Computed values

Rb2 S5 (P2$_1$2$_1$2$_1$, No. 19) was studied in r2SCAN+rVV10, where its B$_0$ equals 16 GPa.
Al3 Zr5 (I4/mcm, No. 140) was studied in r2SCAN, where its B$_0$ equals 107 GPa.
Within r2SCAN, La3 Si3 Zn1 (Cmcm, No. 63) is found to have a B$_0$ of 64 GPa.
Within r2SCAN, Tc3Ru (Pm-3m) is found to have a B$_0$ of 325 GPa.
Within r2SCAN, Se4 Ti5 (I4/m, No. 87) is found to have a B$_0$ of 60 GPa.
Within r2SCAN+rVV10, wurtzite-derived Mg$_2$SbN$_3$ is found to have a B$_0$ of 127 GPa.
Ba10Bi7Nb3O30 (P-1) was studied in r2SCAN+rVV10, where its B$_0$ equals 131 GPa.
Ni8 P3 (R$\bar{3}$c, No. 167) was studied in r2SCAN+rVV10, where its B$_0$ equals 226 GPa.
Within r2SCAN+rVV10, Ga2 P4 Sr3 (C2/c, No. 15) is found to have a B$_0$ of 56 GPa.
SbP3O9 (Cc) was studied in r2SCAN, where its B$_0$ equals 44 GPa.
Within r2SCAN, D022-TiGa3 (I4/mmm) is found to have a B$_0$ of 113 GPa.
O6 Sc4 Sr1 (Cmcm, No. 63) was studied in r2SCAN, where its B$_0$ equals 159 GPa.